GGA-PBEsol gives the band of the Si-O stretch of OH bonded to Si (the lower in wavenumber of 2 such; 2 modes per cell) at the reacting site after the step O-H* + SiMe3(OEt) → O-SiMe2(OEt)* + CH4 on OH-terminated amorphous SiO2 (4.1 OH nm⁻²) (1.5 nm² cell) (remark: not checked against measurements; one small patch, and a learned potential made the glass; the product may have lower forms) an out-of-plane IR intensity per cell of 19 km/mol.
HSE06-D3(BJ) gives the band of the Si-O stretch of OH bonded to Si (3 modes per cell) at the reacting site before the step O-H* + HfCl4 → O-HfCl3* + HCl on β-Si3N4(0001) with 6.0 OH and 6.0 NH per nm² (1.5 nm² cell) (remark: not checked against measurements) an out-of-plane IR intensity per cell of 100 km/mol.
r2SCAN+rVV10 gives the band of the C-C stretch of CH3 bonded to C (mixed with the N-C stretch of CH2 bonded to C and N; the lower in wavenumber of 2 such; 3 modes per cell) at the reacting site after the step Si-H* + Hf(NEtMe)4 → Si-Hf(NEtMe)3* + HNEtMe on (111) face of silicon with one hydrogen atom chemisorbed on each outermost atom (1.2 nm² cell) (remark: not checked against measurements; the product may have lower forms) an out-of-plane IR intensity per cell of 4.0 km/mol.